Simulation summary

| compound | symmetry | system | theory | remark | result |
|---|---|---|---|---|---|
| ZnO | - | As substituting for O | r2SCAN with HSE06 band edges | further charges may be stable | unpaired electron number in the q = +3 state 0.00; unpaired electron number in the q = +1 state 2; unpaired electron number in the q = 0 state 1; unpaired electron number in the q = -1 state 0.00 |
| InP | - | C–Be complex (C_P–Be_In) | HSE | Be_In–C_P(+3) has rearranged away from the named sites | E_bind (E_F at the VBM, isolated defects minus complex) 0.84 eV |
| GaGeO3 | P-31m | N on O's site, in the growth that favours it most | r2SCAN with HSE06 band edges | - | formation energy with the Fermi level at midgap 2.81 eV |
| Sc4C3 | I-43d | Si substituting for C, at the chemical potential limit most favorable to the defect | r2SCAN with HSE06 band edges | - | formation energy with the Fermi level at midgap 2.07 eV |
| BaSc2Te4 | Pnma | Mg on Sc's site, site 4c at 0.06 0.25 0.39 | HSE | - | (1-/0) thermodynamic transition level above the valence band edge 0.02 eV; (1-/0) thermodynamic transition level below the conduction band edge 1.02 eV |
| ordered CdTe0.75S0.25 (010) | Pmn2_1 | Cd termination above Te, from the bulk band edges | HSE | - | E_vac − E_CBM 4.27 eV |
| Ba2CaSnS4 (001) | P2/m | half a plane of BaSn termination above S, from the bulk band edges | r2SCAN+rVV10 | - | VBM depth below vacuum 2.86 eV |
| BiInSn2S5 | Cmc2_1 | - | r2SCAN+rVV10 | - | single-layer ionization energy (IE) 5.57 eV; monolayer electron affinity 3.73 eV; layer thickness between outermost atomic planes 12.23 Å; basal spacing of the crystal 8.82 Å; closest interlayer contact distance 3.36 Å |
| Ca3CuIrO6 (110) | C2/c | CaO termination above O, from the bulk band edges | HSE | - | VBM depth below vacuum 4.60 eV |
| Li2GeO3 | Cmc2_1 | N substituting for O, at (0, 0.37, 0.86) on Wyckoff site 4a, growth optimized to form this defect | r2SCAN with HSE06 band edges | further charges may be stable | charge-state 0 formation energy (E_F at the VB maximum) 2.64 eV; charge-state -1 formation energy (E_F at the VB maximum) 5.09 eV |
| Gd2Cu(SO4)2(TeO3)2 (001) | P-1 | Gd termination above O, from the bulk band edges | HSE | - | VBM depth below vacuum 8.01 eV |
| rutile SnO2 | P42/mnm | vacancy of Sn next to interstitial H | HSE | v_Sn–H_i can rearrange into a lower defect | (3-/2-) thermodynamic transition level above the valence band edge 2.14 eV; (3-/2-) thermodynamic transition level below the conduction band edge 0.70 eV |
| Ag2SnTeSe2 (110) | Cmc2_1 | half a plane of Se termination above Ag, from the bulk band edges | r2SCAN+rVV10 | - | E_vac − E_CBM 5.16 eV |
| beta-Si3N4 | - | O–Ge complex (O_i–Ge_Si) | r²SCAN | the host may rearrange around Ge_Si–O_i(-2) | metastable (2-/1-) thermodynamic transition level above the valence band edge 1.63 eV |
| Sc3Ti5N8 (0001) | R-3m | Sc3Ti termination above 4 N | r²SCAN | - | work function 4.46 eV |
| Mo9Se11 | P6_3/m | dilute Ni dopant | r²SCAN | it replaces Mo; with a chemical potential of 0.0 eV for the replaced atom | heat of solution ΔH_sol from the pure element 0.29 eV |